First-principles data

We ran r2SCAN meta-GGA on ordered Ta$_{0.5}$Nb$_{0.5}$O$_2$ (space group #88) and found that its electronic permittivity by r2SCAN is 9.10. When Na$_2$CuFeO$_4$ (space group #10) is calculated with Boltzmann equation in r2SCAN+U, the share of the lattice thermal conductivity that is tunnelling between modes at 300 K by the Boltzmann equation in r2SCAN+U is 2.62 % and the mean width of the phonons, as a share of their frequency, in r2SCAN+U at 300 K is 1.4 %. We ran r2SCAN+U with independent particles and HSE06's gap on Pr$_2$CuFeO$_6$ (space group #14) (gap: HSE06, wavelength: 589, thickness: 30) and found that its spread of the onset of absorption between polarisations is 0.01 eV, its absorption coefficient at 589 nm is 64.32 per μm, its limiting solar efficiency of a film 30 nm thick is 15.4 % and its electronic permittivity by independent particles is 8.00. When ScHfSn (space group #194) is calculated with r2SCAN meta-GGA, the largest atomic moment is 0.27 μB, the magnetisation is 0.12 T, the size of the spin polarisation at Fermi level is 18 % and the lead of parallel spins over the best other order is 5 meV per magnetic atom.